Simulation summary

| crystal | space group | case | theory | remark | result |
|---|---|---|---|---|---|
| rhombohedral MgVO2 | R-3m, rhombohedral | temperature: 300 | Boltzmann equation in the hybrid HSE06 | without scattering by spins | average lattice thermal conductivity at room temperature (HSE06) 35.0 W/(m K); κ_L along the lowest-κ direction at room temperature (HSE06, BTE) 28.67 W/(m K); ratio of maximum to minimum directional lattice thermal conductivity at room temperature from the Boltzmann transport equation with HSE06 1.33 |
| Cu3NiO4 | C2/m | temperature: 300 | Boltzmann equation in the hybrid HSE06 | without scattering by spins, k-mesh untested | average lattice thermal conductivity at room temperature (HSE06) 65.2 W/(m K); κ_L along the lowest-κ direction at room temperature (HSE06, BTE) 47.91 W/(m K); ratio of maximum to minimum directional lattice thermal conductivity at room temperature from the Boltzmann transport equation with HSE06 1.74 |
| InGa5N6 | P-4m2 | temperature: 300 | Boltzmann equation in the hybrid HSE06 | - | average lattice thermal conductivity at room temperature (HSE06) 96.7 W/(m K); κ_L along the lowest-κ direction at room temperature (HSE06, BTE) 60.86 W/(m K); ratio of maximum to minimum directional lattice thermal conductivity at room temperature from the Boltzmann transport equation with HSE06 1.88; mean relative phonon linewidth at room temperature (BTE, HSE06) 0.20 %; coherence (tunnelling) conductivity normalised to total κ_L at room temperature (HSE06 + BTE) 0.15 % |
| Ba2MgIrO6 | Fm-3m | temperature: 300 | Boltzmann equation in the hybrid HSE06 | without scattering by spins | average lattice thermal conductivity at room temperature (HSE06) 7.6 W/(m K); κ_L along the lowest-κ direction at room temperature (HSE06, BTE) 7.58 W/(m K); ratio of maximum to minimum directional lattice thermal conductivity at room temperature from the Boltzmann transport equation with HSE06 1.00 |
| rhombohedral GaCrF6 | R-3, rhombohedral | temperature: 300 | Boltzmann equation in the hybrid HSE06 | without scattering by spins | average lattice thermal conductivity at room temperature (HSE06) 8.7 W/(m K); κ_L along the lowest-κ direction at room temperature (HSE06, BTE) 7.52 W/(m K); ratio of maximum to minimum directional lattice thermal conductivity at room temperature from the Boltzmann transport equation with HSE06 1.48 |
| monoclinic CaCo2O4 | P2_1/m, monoclinic | temperature: 300 | Boltzmann equation in the hybrid HSE06 | - | average lattice thermal conductivity at room temperature (HSE06) 31.7 W/(m K); κ_L along the lowest-κ direction at room temperature (HSE06, BTE) 15.64 W/(m K); ratio of maximum to minimum directional lattice thermal conductivity at room temperature from the Boltzmann transport equation with HSE06 2.66; mean relative phonon linewidth at room temperature (BTE, HSE06) 0.50 %; coherence (tunnelling) conductivity normalised to total κ_L at room temperature (HSE06 + BTE) 1.00 % |
| orthorhombic MgGa2SiN4 | Pmn2_1, orthorhombic | temperature: 300 | Boltzmann equation in the hybrid HSE06 | - | average lattice thermal conductivity at room temperature (HSE06) 77.0 W/(m K); κ_L along the lowest-κ direction at room temperature (HSE06, BTE) 71.79 W/(m K); ratio of maximum to minimum directional lattice thermal conductivity at room temperature from the Boltzmann transport equation with HSE06 1.15; mean relative phonon linewidth at room temperature (BTE, HSE06) 0.42 %; coherence (tunnelling) conductivity normalised to total κ_L at room temperature (HSE06 + BTE) 0.25 % |
| CuAl3SiAs4Te | P1 | temperature: 300 | Boltzmann equation in the hybrid HSE06 | - | average lattice thermal conductivity at room temperature (HSE06) 14.6 W/(m K); κ_L along the lowest-κ direction at room temperature (HSE06, BTE) 14.20 W/(m K); ratio of maximum to minimum directional lattice thermal conductivity at room temperature from the Boltzmann transport equation with HSE06 1.06; mean relative phonon linewidth at room temperature (BTE, HSE06) 0.62 %; coherence (tunnelling) conductivity normalised to total κ_L at room temperature (HSE06 + BTE) 0.47 % |
| monoclinic LuCu6Ta7O22 | C2, monoclinic | temperature: 300 | Boltzmann equation in the hybrid HSE06 | - | average lattice thermal conductivity at room temperature (HSE06) 1.27 W/(m K); κ_L along the lowest-κ direction at room temperature (HSE06, BTE) 1.14 W/(m K); ratio of maximum to minimum directional lattice thermal conductivity at room temperature from the Boltzmann transport equation with HSE06 1.22; mean relative phonon linewidth at room temperature (HSE06) 5.3 %; coherence (tunnelling) conductivity normalised to total κ_L at room temperature (HSE06 + BTE) 56.33 % |
| orthorhombic Zn2WMo2O8 | Cmc2_1, orthorhombic | temperature: 300 | Boltzmann equation in the hybrid HSE06 | - | average lattice thermal conductivity at room temperature (HSE06) 9.2 W/(m K); κ_L along the lowest-κ direction at room temperature (HSE06, BTE) 6.23 W/(m K); ratio of maximum to minimum directional lattice thermal conductivity at room temperature from the Boltzmann transport equation with HSE06 1.86; mean relative phonon linewidth at room temperature (BTE, HSE06) 1.28 %; coherence (tunnelling) conductivity normalised to total κ_L at room temperature (HSE06 + BTE) 3.20 % |
| cubic Mg6PdO8 | Fm-3m, cubic | temperature: 300 | Boltzmann equation in the hybrid HSE06 | - | average lattice thermal conductivity at room temperature (HSE06) 15.5 W/(m K); κ_L along the lowest-κ direction at room temperature (HSE06, BTE) 15.53 W/(m K); ratio of maximum to minimum directional lattice thermal conductivity at room temperature from the Boltzmann transport equation with HSE06 1.00; mean relative phonon linewidth at room temperature (BTE, HSE06) 1.00 %; coherence (tunnelling) conductivity normalised to total κ_L at room temperature (HSE06 + BTE) 4.08 % |
| orthorhombic ordered Mg0.5Zn0.5Te | Pna2_1, orthorhombic | temperature: 300 | Boltzmann equation in the hybrid HSE06 | - | average lattice thermal conductivity at room temperature (HSE06) 10.3 W/(m K); κ_L along the lowest-κ direction at room temperature (HSE06, BTE) 9.55 W/(m K); ratio of maximum to minimum directional lattice thermal conductivity at room temperature from the Boltzmann transport equation with HSE06 1.20; mean relative phonon linewidth at room temperature (BTE, HSE06) 1.00 %; coherence (tunnelling) conductivity normalised to total κ_L at room temperature (HSE06 + BTE) 1.05 % |